DFT results

Crystal & Symmetry & Case & Functional & Remark & Result \\
\hline
low-temperature covellite (CuS) & - & r2SCAN structure, axes a < b < c & LAK & - & product ρλ of resistivity and mean free path (constant mean free path, along a) 15.4 ×10⁻¹⁶ Ω m²; product ρλ of resistivity and mean free path (constant mean free path, along b) 15.6 ×10⁻¹⁶ Ω m²; product ρλ of resistivity and mean free path (constant mean free path, along c) 125 ×10⁻¹⁶ Ω m²; product ρλ of resistivity and mean free path (constant mean free path, from the conductivity's mean over directions) 21.9 ×10⁻¹⁶ Ω m² \\
zirconium osmium germanide ZrOsGe & P$\bar{6}$2m, no. 189 & r2SCAN structure & r2SCAN & - & product ρλ of resistivity and mean free path (constant mean free path, along a) 35.1 ×10⁻¹⁶ Ω m²; product ρλ of resistivity and mean free path (constant mean free path, along c) 7.54 ×10⁻¹⁶ Ω m²; product ρλ of resistivity and mean free path (constant mean free path, from the conductivity's mean over directions) 15.8 ×10⁻¹⁶ Ω m² \\
Ti$_{2}$CS & P6$_{3}$/mmc, no. 194 & r2SCAN structure & LAK & - & product ρλ of resistivity and mean free path (constant mean free path, along a) 25.6 ×10⁻¹⁶ Ω m²; product ρλ of resistivity and mean free path (constant mean free path, along c) 37.0 ×10⁻¹⁶ Ω m²; product ρλ of resistivity and mean free path (constant mean free path, from the conductivity's mean over directions) 28.6 ×10⁻¹⁶ Ω m² \\
Lu2Ni12As7 & P-6 & r2SCAN structure & HSE06 & - & product ρλ of resistivity and mean free path (constant mean free path, along a) 45.0 ×10⁻¹⁶ Ω m²; product ρλ of resistivity and mean free path (constant mean free path, along c) 13.5 ×10⁻¹⁶ Ω m²; product ρλ of resistivity and mean free path (constant mean free path, from the conductivity's mean over directions) 25.3 ×10⁻¹⁶ Ω m² \\
rock salt ZrN & Fm$\bar{3}$m, no. 225 & - & LAK & not checked against measurements & product ρλ of resistivity and mean free path (constant mean free path) 6.69 ×10⁻¹⁶ Ω m² \\
Y$_{3}$Tl$_{5}$ intermetallic & Cmcm, no. 63 & r2SCAN structure, axes b < a < c & r2SCAN & - & product ρλ of resistivity and mean free path (constant mean free path, along a) 22.6 ×10⁻¹⁶ Ω m²; product ρλ of resistivity and mean free path (constant mean free path, along b) 25.0 ×10⁻¹⁶ Ω m²; product ρλ of resistivity and mean free path (constant mean free path, along c) 23.0 ×10⁻¹⁶ Ω m²; product ρλ of resistivity and mean free path (constant mean free path, from the conductivity's mean over directions) 23.5 ×10⁻¹⁶ Ω m² \\
ScPd & Pm-3m & - & PBEsol & not checked against measurements & product ρλ of resistivity and mean free path (constant mean free path) 7.60 ×10⁻¹⁶ Ω m² \\
platinum copper boride Pt$_{9}$Cu$_{3}$B$_{5}$ & P$\bar{6}$2m, no. 189 & r2SCAN structure & LAK & - & product ρλ of resistivity and mean free path (constant mean free path, along a) 58.8 ×10⁻¹⁶ Ω m²; product ρλ of resistivity and mean free path (constant mean free path, along c) 11.5 ×10⁻¹⁶ Ω m²; product ρλ of resistivity and mean free path (constant mean free path, from the conductivity's mean over directions) 24.9 ×10⁻¹⁶ Ω m² \\
fcc Cu & - & r2SCAN structure & HSE06 & - & product ρλ of resistivity and mean free path (constant mean free path) 6.58 ×10⁻¹⁶ Ω m² \\
Y$_{3}$Rh$_{3}$Ga$_{8}$ intermetallic & Immm, no. 71 & r2SCAN structure, axes a < b < c & PBEsol & - & product ρλ of resistivity and mean free path (constant mean free path, along a) 18.6 ×10⁻¹⁶ Ω m²; product ρλ of resistivity and mean free path (constant mean free path, along b) 16.9 ×10⁻¹⁶ Ω m²; product ρλ of resistivity and mean free path (constant mean free path, along c) 28.7 ×10⁻¹⁶ Ω m²; product ρλ of resistivity and mean free path (constant mean free path, from the conductivity's mean over directions) 20.3 ×10⁻¹⁶ Ω m² \\
LuRuB2 & Pnma & r2SCAN structure, axes b < a < c & HSE06 & - & product ρλ of resistivity and mean free path (constant mean free path, along a) 27.1 ×10⁻¹⁶ Ω m²; product ρλ of resistivity and mean free path (constant mean free path, along b) 24.5 ×10⁻¹⁶ Ω m²; product ρλ of resistivity and mean free path (constant mean free path, along c) 25.1 ×10⁻¹⁶ Ω m²; product ρλ of resistivity and mean free path (constant mean free path, from the conductivity's mean over directions) 25.5 ×10⁻¹⁶ Ω m² \\
Y4RuCd & F-43m & r2SCAN structure & r2SCAN & - & product ρλ of resistivity and mean free path (constant mean free path) 63.6 ×10⁻¹⁶ Ω m² \\
α′-Ag3In & Pm-3m & r2SCAN structure & LAK & - & product ρλ of resistivity and mean free path (constant mean free path) 9.13 ×10⁻¹⁶ Ω m² \\
SrPb intermetallic & Cmcm, no. 63 & r2SCAN structure, axes c < a < b & r2SCAN & - & product ρλ of resistivity and mean free path (constant mean free path, along a) 34.6 ×10⁻¹⁶ Ω m²; product ρλ of resistivity and mean free path (constant mean free path, along b) 62.5 ×10⁻¹⁶ Ω m²; product ρλ of resistivity and mean free path (constant mean free path, along c) 27.3 ×10⁻¹⁶ Ω m²; product ρλ of resistivity and mean free path (constant mean free path, from the conductivity's mean over directions) 36.8 ×10⁻¹⁶ Ω m² \\
Lu$_{5}$Ir$_{3}$ intermetallic & P6$_{3}$/mcm, no. 193 & r2SCAN structure & r2SCAN & - & product ρλ of resistivity and mean free path (constant mean free path, along a) 29.1 ×10⁻¹⁶ Ω m²; product ρλ of resistivity and mean free path (constant mean free path, along c) 28.1 ×10⁻¹⁶ Ω m²; product ρλ of resistivity and mean free path (constant mean free path, from the conductivity's mean over directions) 28.8 ×10⁻¹⁶ Ω m² \\
platinum gallium phosphide Pt$_{5}$GaP & P4/mmm, no. 123 & r2SCAN structure & HSE06 & the lattice has imaginary phonons at 295 K in one or more functionals & product ρλ of resistivity and mean free path (constant mean free path, along a) 48.6 ×10⁻¹⁶ Ω m²; product ρλ of resistivity and mean free path (constant mean free path, along c) 35.1 ×10⁻¹⁶ Ω m²; product ρλ of resistivity and mean free path (constant mean free path, from the conductivity's mean over directions) 43.1 ×10⁻¹⁶ Ω m² \\
zirconium lead telluride Zr$_{5}$Pb$_{3}$Te & P6$_{3}$/mcm, no. 193 & r2SCAN structure & r2SCAN with spin–orbit coupling & - & product ρλ of resistivity and mean free path (constant mean free path, along a) 61.7 ×10⁻¹⁶ Ω m²; product ρλ of resistivity and mean free path (constant mean free path, along c) 32.9 ×10⁻¹⁶ Ω m²; product ρλ of resistivity and mean free path (constant mean free path, from the conductivity's mean over directions) 47.8 ×10⁻¹⁶ Ω m² \\
CrB-type CaSi & Cmcm, no. 63 & r2SCAN structure, axes c < a < b & PBEsol & - & product ρλ of resistivity and mean free path (constant mean free path, along a) 26.9 ×10⁻¹⁶ Ω m²; product ρλ of resistivity and mean free path (constant mean free path, along b) 43.2 ×10⁻¹⁶ Ω m²; product ρλ of resistivity and mean free path (constant mean free path, along c) 18.4 ×10⁻¹⁶ Ω m²; product ρλ of resistivity and mean free path (constant mean free path, from the conductivity's mean over directions) 26.2 ×10⁻¹⁶ Ω m² \\
NbS$_{3}$-HP & - & r2SCAN structure, axes b < a < c & r2SCAN with spin–orbit coupling & without dispersion, so weakly bound layers or chains may lie too far apart & product ρλ of resistivity and mean free path (constant mean free path, from the conductivity's mean over directions) 66.9 ×10⁻¹⁶ Ω m² \\
h-Al$_{2}$Ti & - & with the a axis shorter than b & PBEsol & not checked against measurements & product ρλ of resistivity and mean free path (constant mean free path, along a) 14.4 ×10⁻¹⁶ Ω m²; product ρλ of resistivity and mean free path (constant mean free path, along b) 20.1 ×10⁻¹⁶ Ω m²; product ρλ of resistivity and mean free path (constant mean free path, along c) 24.2 ×10⁻¹⁶ Ω m²; product ρλ of resistivity and mean free path (constant mean free path, averaged over directions) 18.7 ×10⁻¹⁶ Ω m² \\
LuPtGe & Pnma & r2SCAN structure, axes b < a < c & LAK & - & product ρλ of resistivity and mean free path (constant mean free path, along a) 21.1 ×10⁻¹⁶ Ω m²; product ρλ of resistivity and mean free path (constant mean free path, along b) 11.6 ×10⁻¹⁶ Ω m²; product ρλ of resistivity and mean free path (constant mean free path, along c) 26.8 ×10⁻¹⁶ Ω m²; product ρλ of resistivity and mean free path (constant mean free path, from the conductivity's mean over directions) 17.5 ×10⁻¹⁶ Ω m² \\
Sr$_{7}$Au$_{3}$ intermetallic & P6$_{3}$mc, no. 186 & r2SCAN structure & LAK & - & product ρλ of resistivity and mean free path (constant mean free path, along a) 41.3 ×10⁻¹⁶ Ω m²; product ρλ of resistivity and mean free path (constant mean free path, along c) 37.3 ×10⁻¹⁶ Ω m²; product ρλ of resistivity and mean free path (constant mean free path, from the conductivity's mean over directions) 39.9 ×10⁻¹⁶ Ω m² \\
Pd4S & P-421c & r2SCAN structure & LAK & - & product ρλ of resistivity and mean free path (constant mean free path, along a) 17.3 ×10⁻¹⁶ Ω m²; product ρλ of resistivity and mean free path (constant mean free path, along c) 34.7 ×10⁻¹⁶ Ω m²; product ρλ of resistivity and mean free path (constant mean free path, from the conductivity's mean over directions) 20.8 ×10⁻¹⁶ Ω m² \\
Heusler Rh$_{2}$CuSn & - & - & LAK & not checked against measurements & product ρλ of resistivity and mean free path (constant mean free path) 13.4 ×10⁻¹⁶ Ω m² \\